* (11$\bar{2}$0) Rh$_3$Co$_4$ surface (R$\bar{3}$m, #166), film thickness 3.9 Å: GAM WF 4.3 eV
* RuAgCu$_2$, (11-20) film, ≈8 Å thick, Ag → Pt substitution at the outermost Ag sites: DFT-LDA WF 5.0 eV
* (001) Ta$_5$NbMo$_6$ surface (Immm, #71), film thickness 13.5 Å: HSE12s WF 4.7 eV
* PdAg (P-6m2), (11-20) surface, 8.4 Å film: optB88-vdW WF 4.9 eV
* Co$_2$Pd$_2$Ni$_5$, (100) film, about 10 Å thick, orientation given in the ordered crystal's axes, with iron in place of the outermost cobalt: GGA-PBEsol WF 4.3 eV
* (10$\bar{1}$0) Sc$_2$Mn$_3$Ge surface (P6$_3$/mmc, #194), film thickness 8.5 Å: r2SCAN meta-GGA (remark: doubtful) WF 3.3 eV
* (100) NbNi$_4$ surface (Imma, #74), film thickness 7.6 Å: GGA-PBEsol WF 4.8 eV
* Ca6AuSb2 (P-62m), (10-10) surface, 21.3 Å film: HISS (remark: doubtful) WF 2.7 eV